Computed values

With r2SCAN+D3(BJ), we obtain for Hf6ZrTiP2 [P4/mmm] a density of states within about 0.2 eV of the Fermi level of 0.605 states/eV per atom, a spin polarisation near the Fermi level of -13.53 % and a largest spin moment on one atom of 0.943 μB.
Calculations on ZrTiPd2Cu2Al2 [P-4m2] (+1.5% uniaxial strain parallel to [001]) with TPSS yield a density of states within about 0.2 eV of the Fermi level of 0.461 states/eV per atom.
With MS0, we obtain for BaSrCrSnO6 [F-43m] a density of states within about 0.2 eV of the Fermi level of 0.484 states/eV per atom, a spin polarisation near the Fermi level of 100 % and a largest spin moment on one atom of 2.086 μB.
With vdW-DF-cx, we obtain for Sc2ZrPd [P4/mmm] a density of states within about 0.2 eV of the Fermi level of 1.108 states/eV per atom, a mean Fermi velocity of 3.051 10⁵ m/s, a shear modulus (Hill average) of 45.71 GPa, a Young's modulus (Hill average) of 118.2 GPa, an elastic constant C11 of 163.5 GPa and an elastic constant C12 of 63.84 GPa.
With LDA, we obtain for Sc3Ni2Cd [P4/mmm] a density of states within about 0.2 eV of the Fermi level of 0.736 states/eV per atom.
With HSEsol, we obtain for Mn2Zr2CGe2 [I4/mmm] a density of states within about 0.2 eV of the Fermi level of 0.295 states/eV per atom, a spin polarisation near the Fermi level of 2.19 % and a largest spin moment on one atom of 3.013 μB.
With r2SCAN-L, we obtain for Hf2Zr3N4 [P-3m1] (+1.5% (0001) biaxial strain) (remark: doubtful: the average over energy may be far from the value at the Fermi level itself, and can even change the other way) a density of states within about 0.2 eV of the Fermi level of 0.443 states/eV per atom.
With WC, we obtain for PtBiSe [Pmn21] (+2.25% shear deformation between [001] and [100]) a density of states within about 0.2 eV of the Fermi level of 0.529 states/eV per atom.
Calculations on titanium monosulfide [P-6m2] (+1.6% (11-20) biaxial strain) with r²SCAN yield a density of states within about 0.2 eV of the Fermi level of 0.157 states/eV per atom, a mean Fermi velocity of 2.353 10⁵ m/s, an energy relative to the unstrained cell of 7.058 meV/atom and a mean in-plane stress, positive in tension of 4.996 GPa.
Calculations on MgLaNi2Ga2 [P-3m1] ((0001) biaxial strain, ε∥ = +2.4%, ε⊥ = 0) with HSE06 yield a density of states within about 0.2 eV of the Fermi level of 0.433 states/eV per atom.
With WC, we obtain for RuAuP [F-43m] a density of states within about 0.2 eV of the Fermi level of 0.580 states/eV per atom and a mean Fermi velocity of 4.486 10⁵ m/s.
Calculations on TiMo2TaSi4 [Pmm2] (+2.4% biaxial strain in the (100) plane, other dimensions held) with AM05 (remark: doubtful) yield a density of states within about 0.2 eV of the Fermi level of 0.459 states/eV per atom.
Calculations on InGaCuO4 [R3m] with PBEsol yield a density of states within about 0.2 eV of the Fermi level of 0.382 states/eV per atom, a spin polarisation near the Fermi level of -92.93 % and a largest spin moment on one atom of 0.627 μB.
With r²SCAN, we obtain for LaAgS [P4/nmm] a density of states within about 0.2 eV of the Fermi level of 0.153 states/eV per atom.
With LDA, we obtain for Mn2AlGaN [P4/mmm] (lattice parameters set to Mn2RuGaN values) a density of states within about 0.2 eV of the Fermi level of 0.854 states/eV per atom, a spin polarisation near the Fermi level of -20.72 %, a largest spin moment on one atom of 1.084 μB, a magnetocrystalline anisotropy (positive for an easy axis) of 0.043 meV/atom, a magnetocrystalline anisotropy per volume (positive for an easy axis) of 0.617 MJ/m³ and an orbital moment of the most magnetic element of 0.019 μB.
With TPSS, we obtain for BaSbAs [P21/m] (remark: doubtful) a density of states within about 0.2 eV of the Fermi level of 0.318 states/eV per atom.
With PBEsol, we obtain for AgScPt2Ga2 [P-3m1] a density of states within about 0.2 eV of the Fermi level of 0.368 states/eV per atom.
Calculations on TiTaMn4 [F-43m] with SOGGA yield a density of states within about 0.2 eV of the Fermi level of 1.391 states/eV per atom, a spin polarisation near the Fermi level of 0.84 % and a largest spin moment on one atom of 0.574 μB.
With r²SCAN, we obtain for AuSnBi [I4mm] a density of states within about 0.2 eV of the Fermi level of 0.388 states/eV per atom and a mean Fermi velocity of 9.273 10⁵ m/s.
With LDA, we obtain for ZrAgAl [P-62m] (lattice parameters set to ZrPtAl values) a density of states within about 0.2 eV of the Fermi level of 0.689 states/eV per atom.
Calculations on AgRu [R-3m] with AM05 yield a density of states within about 0.2 eV of the Fermi level of 1.291 states/eV per atom, a mean Fermi velocity of 3.730 10⁵ m/s and an energy relative to the P4/mmm structure of -109.5 meV/atom.
Calculations on Ti4InGeN2 [P-6m2] with r²SCAN yield a density of states within about 0.2 eV of the Fermi level of 0.526 states/eV per atom.
With r²SCAN, we obtain for AgScInAl [Pmmm] a density of states within about 0.2 eV of the Fermi level of 0.494 states/eV per atom and a mean Fermi velocity of 6.618 10⁵ m/s.
Calculations on ScPd6Ge2 [P-62m] (lattice parameters set to ScPd6Sn2 values) with r2SCAN-L yield a density of states within about 0.2 eV of the Fermi level of 0.341 states/eV per atom.